An O atom (bonded to 1 In, 1 Ga and 1 Zn; 3.05 Å from the defect) at an O vacancy holding one H (charge +1; as H on metal; the missing O was bonded to 2 Ga and 1 Zn; nearest metals Ga at 1.8 Å, Zn at 2.0 Å, Ga at 2.8 Å, In at 2.9 Å and In at 3.4 Å) in glassy InGaZnO4 was studied in HSE06 on r2SCAN geometries (remark: such values missed their lab check; a learned potential made the glass; includes a lasting rearrangement of the glass), where its nuclear quadrupole coupling constant C_Q of ¹⁷O equals 5.37 MHz.